Simulation summary

## HfGe2Si3N8 (C2, No. 5)
GGA-PBEsol results
lowest optical-branch frequency at the BZ center (negative for an imaginary mode): 106.8 cm⁻¹
ε∞ (isotropic average): 5.828
orientationally averaged refractive index in the long-wavelength limit: 2.414

## Zr3VN4 (Pm-3m)
GGA-PBE results
atomic volume: 12 Å³ per atom